Formula	Symmetry	Case	Theory	Remark	Result
CuInSeS	Pmm2	temperature: 300	Boltzmann equation in PET-MAD, on a structure that the potential relaxed and DFT didn't	-	average phonon thermal conductivity at 300 K from Boltzmann transport with an ML potential 6.84 W/(m·K); MLIP-BTE lattice thermal conductivity κ$_{L}$ in the best-conducting direction at 300 K 8.06 W/(m·K); MLIP-BTE phonon thermal conductivity at 300 K, minimised over all directions 5.52 W/(m·K); highest-to-lowest directional ratio of lattice thermal conductivity κ$_{l}$ at 300 K obtained by solving the BTE with a machine learning potential (MLP) 1.46; orientation-averaged phonon thermal conductivity at 300 K excluding phonon-isotope scattering (BTE with MLIP force constants) 6.90 W/(m·K); phonon ⟨Γ/ω⟩ at 300 K (MLIP, BTE) 3.70 %
DyHS	P63/mmc	-	HSE06 hybrid DFT	4f levels left out	calculated lowest direct bandgap 2.60 eV